{"compound": "hexagonal Re3Ni intermetallic", "space_group": "#194", "method": "phonons alone in r²SCAN, at 300 K", "mean free path of electrons at 300 K in r2SCAN [nm]": 14.9}
{"compound": "hexagonal WRh3 intermetallic", "space_group": "#194", "method": "phonons alone in r²SCAN, at 300 K", "mean free path of electrons at 300 K in r2SCAN [nm]": 6.6}
{"compound": "LiHg3", "space_group": "P63/mmc", "method": "phonons alone in r²SCAN, at 300 K", "mean free path of electrons at 300 K in r2SCAN [nm]": 4.8}